Calculated properties

Formula; Symmetry; Method; Bulk modulus K [GPa]; measured
magnesium aluminate spinel; -; r2SCAN+U; 201; bulk modulus = 196.9 GPa (spinel, single crystal, 298 K, adiabatic)
Ag1 F48 In7 Sc8; R-3; r2SCAN; 14; -
Ru3 Ta1; P-6m2; r2SCAN; 284; -
orthorhombic perovskite YbVO3; -; r2SCAN; 198; -
C1 Lu3 Si1; Cmcm; r2SCAN; 94; -
antiperovskite Mn3ZnN; Pm-3m; r2SCAN; 132; -
Mo13 O33; C2; r2SCAN; 177; -
tephroite (manganese orthosilicate); -; r2SCAN+U+rVV10; 133; bulk modulus = 128 GPa (300 K, isothermal, isotropic average)
Be1 C1 N2; I-4m2; r2SCAN+rVV10; 129; -
Hf6 O35 S1 Sr24; P1; r2SCAN; 92; -
Ag1 Ba1 In1 Sn2; I4mm; r2SCAN+rVV10; 52; -
Ca1 N2 Zn2; P-3m1; r2SCAN; 135; -
Fe1 Rh4; I4/m; r2SCAN; 250; -
Tb2Ir2Hg; C2/c; PBEsol; 119; -
Ge6 Na1 Rh4; I-42m; r2SCAN; 134; -
Hf2FeSi2; C2/m; r2SCAN; 154; -
HoScO3; Pnma; r2SCAN; 182; -
Ba1 Ca2 In6 O12; P-6; r2SCAN; 150; -
Te7 Y5; C2/m; r2SCAN; 52; -
Ti3Zn2Ga; Cmmm; PBEsol; 126; -
Cd2 In1 Li1 S4; Pmn21; r2SCAN; 48; -
Ga1 Pt8; I4/mmm; r2SCAN; 260; -
Ag32 Rh1 Se32 Sn7; Cm; r2SCAN+rVV10; 43; -
Na2TiTeO6; R3; r2SCAN; 88; -
Nb2 O8 Zn1 Zr1; P2; r2SCAN; 166; -
melilite-type Ba2CdGe2O7; -; r2SCAN+rVV10; 77; -
Na4 Ni5 O10; P-1; r2SCAN+U+rVV10; 126; -
LiCu2PS4; I-42m; r2SCAN; 67; -
Cu2 S2 Se1 Si1; Imm2; r2SCAN+rVV10; 86; -
LiNbO3-type lead nickelate; -; r2SCAN; 149; -
Al18 Bi1 Mn8 Ni9; C2/m; r2SCAN; 114; -
Ti2CN; P4/mmm; r2SCAN; 282; -